Computed values

Within HISS, a sheet of Sn2S3 is found to have a VBM depth below vacuum of 6.38 eV.

The (11-20) facet of Ni-Cu compound Ni7Cu2 [P-31m, no. 162] (t_film = 4.3 Å) was studied in r²SCAN, where its work function equals 4.59 eV.

Within PBEsol, BaPdP [I41md] is found to have a heat of formation of -0.95 eV/atom.

Hf4Nb3C7 (hafnium niobium carbide) [C2/m, no. 12] was studied in r²SCAN, where its lattice constant a equals 10.72 Å, its b equals 3.223 Å, its unit-cell parameter c equals 9.671 Å, its volumetric mass density equals 10.76 g/cm³, its average distance from each atom to its closest neighbor equals 2.267 Å and its β angle of the conventional unit cell equals 95.81 deg.

Within MS-PBEl, the (100) surface of HfFeP [Pnma] (6.2 Å film) is found to have a density of states within about 0.2 eV of the Fermi energy of 0.728 states/eV per atom.

Zr at the vanadium position in tetragonal scheelite BiVO4 (site fraction 1/4) was studied in PET-OMAD-S (machine-learned potential), where its substitutional energy equals -0.73 eV.

Within r²SCAN, K substituting for Sr in SrPt3P [C2/m] (1 in 6) (remark: doubtful: the cells may differ in a second way, such as a distortion that only some of them made, so their differences needn't come from the stated change) is found to have a substitutional energy of 2.23 eV.

Within r²SCAN, the Y-Rh-Sn compound Y2Rh3Sn5 [Cmc2_1, no. 36] is found to have a density of states within about 0.4 eV of the Fermi energy of 0.408 states/eV per atom.